{"compound": "Ti₅GaInSb₇", "space_group": "R3m, rhombohedral", "method": "LDA", "remark": "doubtful: it includes the strain energy of another functional's geometry", "formation energy per atom [eV/atom]": -0.01}
{"compound": "BaCu2Sb2", "space_group": "P4/nmm", "method": "r2SCAN+D3(BJ)", "remark": "doubtful: it includes the strain energy of another functional's geometry", "formation energy per atom [eV/atom]": -0.55}